Simulation summary

DFT (LDA) predicts that C substituting for N in La2ZnN2 [I4/mmm] (1 in 10) (remark: doubtful: the cells may differ in a second way, such as a distortion that only some of them made, so their differences needn't come from the stated change) has a density of states within about 0.4 eV of the Fermi energy of 0.273 states/eV per atom. HISS predicts that an Al_{B} center in Mn₂Co₂₁B₆ [Fm-3m, cubic] (1 out of 6) has a density of states within about 0.4 eV of the Fermi energy of 0.209 states/eV per atom, a spin polarization ratio near the Fermi energy of -5.64 %, a total magnetic moment per cell of 43.4 μB and a largest local magnetic moment (spin contribution) of 4.048 μB. r2SCAN+D3(BJ) gives a V_{Te}⁰ center (site 2 of 6) in HfZrPtTe₆ [P3m1, trigonal] (periodic cell with 36 atoms) (remark: doubtful: the average over energy may be far from the value at the Fermi level itself, and can even change the other way) a density of states within about 0.4 eV of the Fermi energy of 0.314 states/eV per atom. HISS predicts that a Mn_{Ta} center (site 1 of 4) in Ta₈Nb₂C₅ [P-1, triclinic] (1 out of 16) has a density of states within about 0.4 eV of the Fermi energy of 0.202 states/eV per atom, a spin polarization ratio near the Fermi energy of 16.53 %, a total magnetic moment per cell of 3.513 μB and a largest local magnetic moment (spin contribution) of 3.819 μB. WC gives Sc₈C₃N [R-3m, rhombohedral] a density of states within about 0.4 eV of the Fermi energy of 0.750 states/eV per atom. DFT-PBEsol predicts that a Cd_{Bi} center (5-fold site) in Ba₂SrPd₄Bi₃ [C222, orthorhombic] (1 out of 9) has a density of states within about 0.4 eV of the Fermi energy of 0.454 states/eV per atom. vdW-DF2 predicts that a Sb_{Te} center in HfTaSe₃Te [P3m1, trigonal] (1 out of 4) has a density of states within about 0.4 eV of the Fermi energy of 0.381 states/eV per atom. hybrid DFT (HSE06) predicts that a V_{Ir}⁰ center (6-fold site) in Ir₃Ni₅Si₈ [Cm, monoclinic] (periodic cell with 32 atoms) has a density of states within about 0.4 eV of the Fermi energy of 0.166 states/eV per atom. SG4 predicts that Ti₂Sn₃SSe₉ [Cm, monoclinic] has a density of states within about 0.4 eV of the Fermi energy of 0.393 states/eV per atom. DFT (r2SCAN) gives a Mo_{Ti} center (site 2 of 2) in Ti₃GaO [Cmcm, orthorhombic] (1 out of 18) a density of states within about 0.4 eV of the Fermi energy of 0.599 states/eV per atom. DFT (r2SCAN) predicts that a Ca_{In} center in D019 Ni₃In (1 out of 6) has a density of states within about 0.4 eV of the Fermi energy of 0.837 states/eV per atom, a total magnetic moment per cell of 4.894 μB and a largest local magnetic moment (spin contribution) of 0.319 μB. DFT-PBEsol predicts that a V_{Ir}⁰ center in BaIr [P6₃/mmc, hexagonal] (periodic cell with 32 atoms) (remark: doubtful) has a density of states within about 0.4 eV of the Fermi energy of 0.695 states/eV per atom.